{"formula": "IGZO", "sg": "P2/m", "case": "Fe(Ga), Ga and Zn ordered in rows, charge +1, spin 2, about Cs symmetry, nucleus: In with 6 O at 2.13 to 2.33 Å, 3.66 Å from the atom with the most spin, mean of 2 alike", "xc": "DD-PBE0 on HSE06 geometries", "remark": "the isotropic part lacks core polarization", "isotropic hyperfine coupling constant a_iso for ¹¹⁵In [MHz]": 5.00, "anisotropic ¹¹⁵In hyperfine interaction constant b (A∥ = a + 2b) [MHz]": 0.73}
{"formula": "bixbyite indium oxide", "sg": "Ia-3", "case": "V(In)-Mg(In) pair, charge -1, spin 1/2, on the In site with 6 O at a mean 2.18 Å and the In site with 6 O at a mean 2.19 Å, about C1 symmetry, nucleus: In with 6 O at 2.14 to 2.42 Å, 3.28 Å from the atom with the most spin", "xc": "PBEsol on HSE06 geometries", "remark": "the isotropic part lacks core polarization", "isotropic hyperfine coupling constant a_iso for ¹¹⁵In [MHz]": -34.0, "anisotropic ¹¹⁵In hyperfine interaction constant b (A∥ = a + 2b) [MHz]": 0.81}
{"formula": "silicon", "case": "Zn(Si)-In(Si) pair, charge 0, spin 1/2, about Cs symmetry, nucleus: In with 3 Si at 2.52 to 2.54 Å and 1 Zn at 2.89 Å, part of the defect, 3.94 Å from the atom with the most spin", "xc": "PBEsol on HSE06 geometries", "remark": "the cell is far too small for this state; the isotropic part lacks core polarization", "isotropic hyperfine coupling constant a_iso for ¹¹⁵In [MHz]": -28.5, "anisotropic ¹¹⁵In hyperfine interaction constant b (A∥ = a + 2b) [MHz]": 16.6}
{"formula": "indium phosphide", "case": "V(P)-V(In) pair, charge +1, spin 1/2, about Cs symmetry, nucleus: In with 4 P at 2.53 to 2.58 Å, 2.55 Å from the atom with the most spin, mean of 2 alike", "xc": "r²SCAN on HSE06 geometries", "remark": "the isotropic part lacks core polarization; in a test radical the isotropic part was over 25% off the all-electron value", "isotropic hyperfine coupling constant a_iso for ¹¹⁵In [MHz]": -99.0, "anisotropic ¹¹⁵In hyperfine interaction constant b (A∥ = a + 2b) [MHz]": 3.13}
{"formula": "4H-silicon carbide", "sg": "P63mc", "case": "In(Si), 4H polytype, charge 0, spin 1/2, on the hexagonal site of Si, about C1 symmetry, nucleus: In with 4 C at 2.10 to 2.18 Å, part of the defect, 2.18 Å from the atom with the most spin", "xc": "PBEsol on HSE06 geometries", "remark": "the isotropic part lacks core polarization", "isotropic hyperfine coupling constant a_iso for ¹¹⁵In [MHz]": -93.8, "anisotropic ¹¹⁵In hyperfine interaction constant b (A∥ = a + 2b) [MHz]": 43.9}